{"formula": "orthorhombic BaAu2GeTe4", "sg": "I222, #23", "case": "aluminum substitutional on germanium (AlGe), on 1 of 4 sublattice sites", "xc": "PET-OMAD-S (machine-learned potential)", "substitution energy [eV]": -0.9}
{"formula": "hexagonal Ti3Se4", "sg": "P63/m, #176", "case": "silver substitutional on titanium (AgTi), on 1 of 12 sublattice sites", "xc": "DFT-r2SCAN", "substitution energy [eV]": 3.0}
{"formula": "tetragonal NiTa2O6", "sg": "P42/mnm, #136", "case": "tellurium substitutional on tantalum (TeTa), on 1 of 8 sublattice sites", "xc": "r2SCAN+rVV10", "remark": "doubtful: it includes the strain energy of another functional's geometry", "substitution energy [eV]": 8.0}
{"formula": "LaSF", "sg": "P-6m2", "case": "O substituting for F, 1 in 18", "xc": "DFT-PBEsol", "substitution energy [eV]": 2.5}